## NbO6V2 [Pc]
r²SCAN+U results
density: 5.02 g/cm³
energy above competing phases: 7 meV/atom

## BSe3W [P-3m1]
r²SCAN+rVV10 results
density: 7.60 g/cm³
energy above competing phases: 7 meV/atom
cohesive energy: 5.02 eV/atom

## Ir2Al3 [I4/mmm]
vdW-DF-cx results
density: 11.08 g/cm³
states at Fermi level: 0.559 per eV per atom

## P3Te2Zr4 [P-3m1]
r²SCAN+D4 results
density: 5.91 g/cm³
energy above competing phases: 20 meV/atom
states at Fermi level: 0.41 per eV per atom

## O14Si4SrTa2 [Pc]
r²SCAN results
density: 4.38 g/cm³
energy above competing phases: 23 meV/atom
cohesive energy: 6.74 eV/atom

## Bi6Mo2TeO18 [P-1], no spin
r²SCAN results
density: 8.60 g/cm³
cohesive energy: 4.45 eV/atom

## CaO3Ti [Pca2_1]
r²SCAN results
density: 4.01 g/cm³
energy above competing phases: 8 meV/atom
cohesive energy: 6.49 eV/atom
lab value: CaO3Ti (orthorhombic phase II, Pnma): density 4.1 g/cm³ (298 K)

## Cu3ErFeO12Ti3 [R-3]
r²SCAN+U results
density: 6.15 g/cm³
energy above competing phases: 25 meV/atom

## Li4Mo3CrSi4B4P16 [R3m]
HSE results
density: 3.47 g/cm³
energy above competing phases: 147 meV/atom

## Al20P15Si4 [I-4m2]
r²SCAN results
density: 2.29 g/cm³
energy above competing phases: 62 meV/atom
cohesive energy: 4.13 eV/atom
states at Fermi level: 0.07 per eV per atom

## GeSn2Te3 [P3_1]
r²SCAN results
density: 6.08 g/cm³
energy above competing phases: 21 meV/atom
cohesive energy: 3.05 eV/atom

## Ga2LiSbSn [P-4m2]
r²SCAN results
density: 5.28 g/cm³
energy above competing phases: 44 meV/atom
cohesive energy: 2.85 eV/atom
states at Fermi level: 0.01 per eV per atom